Simulation summary

harmonic transition-state theory on rev-vdW-DF2 run on reaction Ti(CH3CH(CH3)O)4* → Ti(CH3CH(CH3)O)3(CH3C(CH3)O)* + H* on Si-terminated C54-TiSi2(111) precovered with 17.6 Ti per nm², surface cell area 1.82 nm² (remark: this method missed its lab check on clean surfaces' barriers; the surface itself rearranges; only an estimate, as no saddle converged; may be too fast, as any rise to the separated fragments isn't counted) finished: log10 of the reaction probability per collision from the gas (300 °C) = 0.0
harmonic transition-state theory on r2SCAN+rVV10//rev-vdW-DF2 run on CH₃CH₂OH* → CH₃CH₂O* + H* reaction on toluene-precovered (1.1 toluene/nm²) Mo(110), surface cell area 1.75 nm² (remark: the same calculation in rev-vdW-DF2 missed its lab check on clean surfaces' barriers; any barrier to entering the layer is left out) finished: log10 of the reaction probability per collision from the gas (300 °C, if the layer doesn't block it) = 0.0
harmonic transition-state theory on RPBE//rev-vdW-DF2 run on the reaction (CH3)2NNH2* → N(CH3)2* + NH2* on Ir(111) precovered with 2.5 Me-amd per nm², 1.61 nm² cell, Me-amd: N,N'-dimethylacetamidinate (remark: any barrier to entering the layer is left out; may be too fast, as any rise to the separated fragments isn't counted) finished: log10 of the reaction probability per collision from the gas (300 °C, if the layer doesn't block it) = -16.2
harmonic transition-state theory on r2SCAN+rVV10//rev-vdW-DF2 run on elementary step WO₂Cl₂* → WOCl₂* + O* on the Si termination of tetragonal WSi₂(112) at 8.0 nm⁻² Cl precoverage, surface cell area 1.24 nm² (remark: the same calculation in rev-vdW-DF2 missed its lab check on clean surfaces' barriers; the layer has a lower arrangement that the search missed; the surface itself rearranges; the layer rearranges into a higher form than its reference, and a lower one may exist; may include a further rebuilding of the surface; may be too fast, as any rise to the separated fragments isn't counted) finished: log10 of the reaction probability per collision from the gas (300 °C, if the layer doesn't block it) = -3.8